MoWNa₂O₆ (Fm3̄m) by DFT-r2SCAN → smallest principal plasma frequency ħω_p 5.10 eV, second-largest principal plasma energy ħω_p as a fraction of the largest 1, planar-surface αs 36 %, visible light transmittance of a film 200 nm thick 5 %, plasmonic FOM (−Re ε/Im ε) at 555 nm 0.57, reflectivity R(λ = 555 nm) 33 %
Ga₂In₄Sr₃As₆ (C2/c) by DFT-r2SCAN → net magnetization 0.00 μ_B/atom
Fr₄SF₂ (Cmmm) by r2SCAN+rVV10 → mass density 6.40 g/cm³, signed distance to the hull of all other phases (positive above) 107 meV/atom
Zr₂ScN₃ (P6₃/mmc) by r2SCAN+rVV10, from the optical spectrum → Drude plasma frequency 4.81 eV
Ta₃Hg₂Se₆ (P3m1) by r2SCAN+rVV10 → formation energy -0.75 eV atom⁻¹
Sn₄TiZr₃O₁₂ (R3m) by DFT-HSE06 → cell volume per atom 14.1 Å3/atom
Be₂Ti₃Ge₂ (Immm) by DFT-r2SCAN → shear modulus μ 90 GPa, elastic modulus 222 GPa
Pb₄Zr₃TiO₁₂ (PZT 75/25) (Cm) by DFT-HSE06 → cell volume per atom 14.2 Å3/atom
LaBO3 (Pmma) by DFT-HSE06 → computed smallest direct gap 6.19 eV, computed band-gap energy (incl. SOC) 6.19 eV
RhOs₃SrB₄ (Pc) by DFT-r2SCAN → mass density 11.54 g/cm³, signed distance to the hull of all other phases (positive above) 38 meV/atom, cohesive energy Ec 6.57 eV atom⁻¹, DOS at EF 0.61 per eV per atom
V₃Nb₆O₁₁ (C2) by r2SCAN+U → formation energy -2.44 eV atom⁻¹
TiSc₂B₄N (R3m) by DFT-r2SCAN → mass density 4.14 g/cm³, signed distance to the hull of all other phases (positive above) 81 meV/atom, cohesive energy Ec 6.51 eV atom⁻¹, DOS at EF 0.21 per eV per atom
GeMoO₄ (C2/m) by DFT-HSE06 → computed VBM–CBM gap 1.33 eV
Nb₃RbO₈ (P2₁/m) by DFT-HSE06 → formation energy -2.66 eV atom⁻¹
CoFe₃Ti₄ (Im3̄m), double counting: fixed, bands: r2scan, kelvin: 600, wavelength: 5000 by r2SCAN+DMFT at 600 K with a fixed double counting, paramagnetic, from the conductivity under 0.5 eV → effective plasma frequency ωp from the DMFT optical spectral weight below 0.5 eV 3.98 eV
Hg₂SiSe₄ (P4̄2m) by DFT-r2SCAN → cell volume per atom 27.6 Å3/atom
ZnLaSi (P6̄m2), spin-orbit: if heavy by DFT-r2SCAN → r2SCAN electron-phonon resistivity at 300 K in the lowest-resistivity direction, including any SOC correction 51.26 μΩ-cm, maximum-to-minimum directional resistivity ratio from r2SCAN with any spin-orbit coupling correction 2.13, ρph(77 K) from Ziman's formula (r2SCAN, with any SOC correction) 11.73 μΩ-cm, r2SCAN phonon-limited temperature coefficient of resistivity α at 300 K with any correction for spin-orbit coupling 0.353 % per K, Drude momentum relaxation time of electrons at 300 K in r2SCAN, with any spin-orbit coupling correction included 6.7 fs, plasma energy ħω_p calculated with r2SCAN, including any SOC shift 3.43 eV
CoMn₇ (Im3̄m) by DFT-r2SCAN → formation energy -0.02 eV atom⁻¹
WNb₃ (Pmma), (102) facet by DFT-r2SCAN → WF 3.50 eV
Al₄HfC₄ (R3m) by DFT-r2SCAN → net magnetization 0.00 μ_B/atom
Sn₃AlSr₂ (R3m) by linear response in r2SCAN → total EPC strength 0.35
PtBa₄ (Cmmm) by r2SCAN+rVV10 (remark: the magnetic order is undecided) → largest atomic magnetic moment 0.02 μ_B, saturation magnetic polarisation Js 0.02 T, absolute spin polarisation at the Fermi level 23 %
MnFeSi2 (P21), double counting: fixed, bands: r2scan, kelvin: 600 by r2SCAN+DMFT at 600 K with a fixed double counting, paramagnetic, with an assumed rate for phonons → DMFT resistivity at 600 K 257 μΩ-cm
BiTa3O10 (Pmm2) by r2SCAN, without spin-orbit coupling, at 300 K → electron DOS mass 1.24 m₀, hole DOS mass 3.95 m₀